majindeite (Mo3Mg2O8), bismuth substitutional on magnesium (Bi_Mg) (6-fold site), 1 in 4 by r²SCAN (remark: doubtful: this method may have relaxed the cell to another structure than the given one) => lattice constant a 5.764 Å, lattice constant c 10.87 Å, mean distance from the doped site to its 6 nearest neighbours 2.357 Å, change in volume per atom 5.562 %
SnIrCa, thin film exposing the (100) face, about 11 Å thick (on the ordered crystal's own axes), with La for the outermost Ca by r²SCAN => work function 3.05 eV